DFT results

[LAK on r2SCAN geometries] amorphous InGaZnO₄ cooled from the melt at 3 K/ps, Zn atom (bonded to 4 O; 2.42 Å from the defect) (the lower in coupling of 2 such) at interstitial H (charge +1; as a hydroxyl; nearest metals In at 2.3 Å, Zn at 2.4 Å, Zn at 2.4 Å, Ga at 2.7 Å and In at 2.8 Å) (remark: such values missed their lab check; a learned potential made the glass; includes a lasting rearrangement of the glass; the sign means little, as η is near 1): QCC C_Q for Zn-67 = 22.6 MHz